First-principles data

Compound, Symmetry, Case, Method, Remark, Isotropic ⁷⁵As hyperfine coupling a [MHz], Axial ⁷⁵As hyperfine coupling b (A∥ = a + 2b) [MHz]
4H-SiC, P63mc, "As on Si's site next to Cl on C's site, 4H polytype, charge -1, spin 1/2, on the hexagonal site of C and the hexagonal site of Si, about C1 symmetry, nucleus: As with 3 C at 1.91 Å and 3 Si at 2.52 to 2.53 Å, part of the defect, 4.18 Å from the atom with the most spin", PBEsol on HSE06 geometries, the isotropic part lacks core polarization; in a test radical the isotropic part was over 25% off the all-electron value, -1.36, -0.01
zinc-blende GaAs, F-43m, "Ga on As's site next to N on As's site, charge 0, spin 1, about Cs symmetry, nucleus: As with 4 Ga at 2.45 to 2.52 Å, 3.91 Å from the atom with the most spin, mean of 2 alike", r2SCAN on HSE06 geometries, the ground state is unsure; the isotropic part lacks core polarization; in a test radical the isotropic part was over 25% off the all-electron value, 22.5, 10.6